Calculated properties

formula & symmetry & case & method & result \\
\hline
Rb2MnGeCl6 & Amm2 & - & r2SCAN+rVV10 & atomic volume 26.8 Å³/atom \\
MgTeCl$_6$ & P$\bar{3}$1m & - & G0W0 from r2SCAN & theoretical G0W0 band gap used for the scissor correction of the spectrum 5.36 eV; theoretical E$_g$^G₀W₀ 5.36 eV \\
Ta2CoSi2 & P4/mbm & element: Ta & GGA-PBE & electric field gradient V$_{zz}$ at the Ta site -17.09 10²¹ V/m²; η$_Q$(Ta) 0.40; ¹⁸¹Ta quadrupole coupling constant 1309.8 MHz; frequency of the uppermost line in the ¹⁸¹Ta NQR spectrum 276 MHz \\
Sr$_2$ZnSb$_2$ & P$\bar{6}$m2 & - & r2SCAN+rVV10 & atomic volume 32.1 Å³/atom \\